HSE predicts that La2Pd2O5 (space group P42/m) (+3% shear strain between [001] and [110]) has a calculated band gap of 2.86 eV.
HISS predicts that CoPd2Ni (space group P4/mmm) (remark: doubtful: it relaxed to a cell whose proportions differ from the given one's by over 8%) has a calculated band gap of 0.00 eV.
HISS+SOC predicts that Zr3C2 (space group R-3m) (cell parameters taken from Ta3C2) has a calculated band gap of 0.00 eV.
HSE gives Ga5N3As2 (space group R3m) (cell parameters taken from Ga5N3P2) a calculated band gap of 0.00 eV.